Calculated properties

Task: estimate the r2SCAN+U result for CuNiF4 (P21/c).
Answer: mh* (7° from c*) 4.5 m0, hole mass along the b-axis 7.6 m0 and effective mass of holes at 7° to the a-axis 8.6 m0

Q: What does r2SCAN shifted to the HSE06 gap give for Cs2GeF6 (Fm-3m)?
A: The direct absorption onset at α = 10 μm⁻¹ is 9.52 eV, the direct-transition absorption coefficient α(589 nm) is 0.00 per μm and the photovoltaic efficiency limit of a 0.5 μm film from direct optical transitions is 0.0 %.